Within DFT-r2SCAN, an O atom (bonded to 1 In and 2 Zn; 3.83 Å from the defect) at interstitial H (charge +1; as a hydroxyl; nearest metals Zn at 2.4 Å, Ga at 2.6 Å, Ga at 2.6 Å, In at 3.1 Å and Zn at 3.2 Å) in low-density amorphous structure of InGaZnO4 at 5.53 grams per cubic centimetre (remark: such values missed their lab check; a learned potential made the glass) is found to have a C_Q(¹⁷O) of 4.35 MHz and a ηQ of 0.48.
crystalline Si3Ge (P-4m2) with 7.5×10²⁰ cm⁻³ of N impurities at 2.08% Si-site occupancy (ordered alloy, periodic array of neutral dopants, site beside 4 Si, at the undoped r2SCAN lattice, site symmetry m, no spin-orbit coupling) was studied in HSE06 on r2SCAN geometries (remark: not checked against measurements), where its majority-spin VB edge shift (doped − undoped), lowest split level equals -0.140 eV, its spectral weight of the lowest majority-spin VBM-derived level equals 13 %, its doping-induced valence-band-edge shift ΔEv for the second-lowest split component (majority spin) equals -0.087 eV, its VBM spectral weight in the second lowest of its split levels (majority spin) equals 45 %, its shift on doping of the third-lowest level into which the valence band edge splits (majority spin) equals 0.134 eV and its spectral weight of the third-lowest level into which the valence band edge splits (majority spin) equals 30 %.